Simulation summary

When InSbTe3 (R3m) is calculated with r²SCAN+rVV10, the density is 6.40 g/cm³, the energy above competing phases is 15 meV/atom and the cohesive energy is 2.85 eV/atom.
We ran OFR2 on Rh5 V3 (Amm2) and found that its density is 10.40 g/cm³ and its states at Fermi level is 0.67 per eV per atom.